DFT results

Compound, Symmetry, System, Method, Remark, Result
wurtzite gallium mononitride, P6₃mc, "H–F defect pair (Hᵢ–Fᵢ), charge +1, spin 1/2, about C1 symmetry, nucleus: H with 1 N at 1.02 Å, part of the defect, 1.02 Å from the atom with the most spin", HSE06 hybrid DFT, "a lower, rearranged state exists", ¹H isotropic hyperfine coupling constant -51.7 MHz; axial component b of the ¹H hyperfine tensor (with A∥ = a + 2b) 27.9 MHz; site spin magnetisation (Voronoi-cell integration) 0.047 electrons; spin-up minus spin-down s occupation in the atom's PAW sphere -0.012 electrons; p-orbital spin population in the atom's PAW sphere 0.008 electrons
beta-trisilicon tetranitride, P6₃/m, "H–Mg defect pair (Hᵢ–Mg_{Si}), charge 0, spin 1/2, about Cs symmetry, nucleus: H with 1 N at 1.03 Å and 1 Mg at 2.12 Å, part of the defect, 3.75 Å from the atom with the most spin", DD-PBE0 on HSE06 geometries, -, ¹H isotropic hyperfine coupling constant -0.02 MHz; axial component b of the ¹H hyperfine tensor (with A∥ = a + 2b) 1.10 MHz; site spin magnetisation (Voronoi-cell integration) 0.000 electrons
quartz (silicon(IV) oxide), P3₂21, "H–As defect pair (Hᵢ–As_{Si}), charge +1, spin 1/2, about C1 symmetry, nucleus: H with 1 O at 0.99 Å, part of the defect, 2.73 Å from the atom with the most spin", HSE06 hybrid DFT, this charge is never the stable one, ¹H isotropic hyperfine coupling constant 7.54 MHz; axial component b of the ¹H hyperfine tensor (with A∥ = a + 2b) 9.79 MHz; site spin magnetisation (Voronoi-cell integration) 0.015 electrons; spin-up minus spin-down s occupation in the atom's PAW sphere 0.002 electrons; p-orbital spin population in the atom's PAW sphere 0.002 electrons
hexagonal boron nitride, -, "H–vacancy defect pair (Hᵢ–v_{B}), at the measured lattice, charge 0, spin 1, about C2v symmetry, nucleus: H with 1 N at 1.02 Å, part of the defect, 1.96 Å from the atom with the most spin", HSE06 hybrid DFT, -, ¹H isotropic hyperfine coupling constant -8.14 MHz; axial component b of the ¹H hyperfine tensor (with A∥ = a + 2b) 9.90 MHz; site spin magnetisation (Voronoi-cell integration) 0.089 electrons; spin-up minus spin-down s occupation in the atom's PAW sphere -0.004 electrons; p-orbital spin population in the atom's PAW sphere 0.011 electrons
HfZrO₄ (hafnium zirconate), Pc, "H–C defect pair (Hᵢ–C_{O}), polar orthorhombic phase, Hf and Zr in alternate (001) planes, charge 0, spin 1/2, on the O site with 2 Hf and 1 Zr at a mean 2.11 Å, about C1 symmetry, nucleus: H with 1 C at 1.10 Å, 1 Zr at 2.43 Å and 2 Hf at 2.48 to 2.54 Å, part of the defect, 1.1 Å from the atom with the most spin", PBEsol on HSE06 geometries, this charge is never the stable one, ¹H isotropic hyperfine coupling constant -12.8 MHz; axial component b of the ¹H hyperfine tensor (with A∥ = a + 2b) -14.3 MHz; site spin magnetisation (Voronoi-cell integration) 0.054 electrons
4H-SiC, P63mc, "interstitial H next to interstitial H, 4H polytype, charge -1, spin 1/2, about C1 symmetry, nucleus: H with 4 Si at 1.79 to 1.83 Å, part of the defect, 3.81 Å from the atom with the most spin", r2SCAN on HSE06 geometries, this charge is never the stable one, ¹H isotropic hyperfine coupling constant 25.9 MHz; axial component b of the ¹H hyperfine tensor (with A∥ = a + 2b) 1.07 MHz; site spin magnetisation (Voronoi-cell integration) 0.012 electrons
diamond cubic elemental silicon, -, "H–Sn defect pair (Hᵢ–Sn_{Si}), charge 0, spin 1/2, about C3v symmetry, nucleus: H with 1 Si at 1.56 Å, part of the defect, 4.39 Å from the atom with the most spin", PBEsol on HSE06 geometries, "this charge is never the stable one; sensitive to the k-mesh; rough, as it's sensitive to the k-mesh", ¹H isotropic hyperfine coupling constant 63.5 MHz; axial component b of the ¹H hyperfine tensor (with A∥ = a + 2b) 0.20 MHz